According to DFT-PBEsol, Mn_Al in RuAl (space group Pm-3m) has a m_loc(Mn defect), sign relative to the total moment of the cell of 2.42 μ_B.